{"compound": "Na2IrTaO6(001)", "space_group": "P2_1/c", "method": "r²SCAN", "work function [eV]": 4.0}
{"compound": "Ba3MgTe2S3(10-10)", "space_group": "P6_3/mcm", "method": "r2SCAN+rVV10", "work function [eV]": 4.0}
{"compound": "ordered Zr0.75Ti0.25N(100)", "space_group": "I4/mmm", "method": "r²SCAN", "work function [eV]": 2.2}
{"compound": "La3RuN4F(111)", "space_group": "I4/mcm", "method": "r2SCAN+rVV10", "work function [eV]": 2.2}